Simulation summary

* beta-Cu2HgI4 (I-42m), +1.2% strain applied along the [110] axis: GFN1-xTB (tight binding) hole effective mass (harmonic mean over directions) 1.464 mₑ, strain energy per atom 0.462 meV per atom, stress along the uniaxial loading direction (positive for tension) 0.380 GPa
* PtNiSi (F-43m), pressure: 20 GPa: DFT (PBE) cell volume per atom 13.5 Å3/atom